DFT results

L12 Au3Cu, Pt_Cu, 1 in every 8 substituted; LAK; density of states within about 0.4 eV of the Fermi energy: 0.284 states/eV per atom